[GFN1-xTB (tight binding)] AlGaAs2 (space group P3m1, trigonal): volume = 22.8 A^3/atom
[GGA-PBE] Sn2ZnCdO6 (space group R3, rhombohedral): electron effective mass m* = 0.17 m_e